Al₂GaPAs₂ in Cm, #8 was studied in PBE+D3, where its formation enthalpy equals -0.50 eV per atom.
fluorite-type cobalt disilicide (ε_[110] = -1.5%, uniaxial) was studied in DFT (PBE), where its electronic density of states near the Fermi level (within about 0.2 eV) equals 0.330 states/eV per atom and its ⟨vF⟩ equals 7.588 10⁵ m/s.
Within DFT-LDA, VRuSi in P31m is found to have a computed band gap Eg of 0.00 eV.
AuIn in Imma was studied in vdW-DF-C09, where its mean atomic volume equals 20.5 Å³/atom.
Within DFT (PBE), Hf3Si3N8 in Pm is found to have a ⟨d⟩ from the Hf site to its 4 NNs of 2.045 Å.
ZnHgMgTe₃ in P3m1, #156 (biaxial ε∥ = -4.5%, (0001) plane) was studied in MACE-MPA-0 (machine-learned potential), where its strain-induced change in total energy equals 35.02 meV atom⁻¹ and its average in-plane stress (tensile positive) equals -3.885 GPa.
Within DFT (PBE), ordered MoS₁.₂₅Se₀.₇₅ in P3m1, #156 is found to have a computed band gap Eg of 0.53 eV.
Within DFT (PBEsol), NbOTe in Cmmm is found to have a formation enthalpy of -1.29 eV per atom.
Ti5SiC6 in P31m was studied in DFT (PBEsol), where its mean atomic volume equals 11.5 Å³/atom.
Within RPBE, TaSiC₂ in P3m1, #156 (25% unlike-species pairs, P3m1 ordering) (remark: doubtful: it includes the strain energy of another functional's geometry) is found to have an energy difference ΔE with respect to the P63mc ordered configuration of -81.86 meV atom⁻¹.
BeTe2 in Pa-3 was studied in DFT (PBE), where its mean atomic volume equals 23.2 Å³/atom.
Within DFT (PBEsol), face-centered cubic silver is found to have an electronic density of states near the Fermi level (within about 0.2 eV) of 0.276 states/eV per atom and a ⟨vF⟩ of 13.86 10⁵ m/s.
Within r2SCAN meta-GGA, gamma-triphosphorus pentanitride is found to have a computed band gap Eg of 3.18 eV. Experiment gives P3N5 (amorphous) an optical gap of 5.1 eV (film, approximate value).
TiZr₂HfO₈ in Pm, #6 (biaxial ε∥ = -1.5%, (010) plane) was studied in HSE06 hybrid DFT, where its computed band gap Eg equals 4.65 eV.
Within DFT (PBEsol), HgNa₃ in Fm3̄m, #225 (under an applied pressure of 4.5 GPa) (remark: without LO-TO splitting) is found to have a highest Γ-point phonon frequency of 183 cm-1.
Within PET-OMAD-S (machine-learned potential), Pb₂Ge₂C in Cm, #8 (remark: without LO-TO splitting) is found to have a highest Γ-point phonon frequency of 599 cm-1.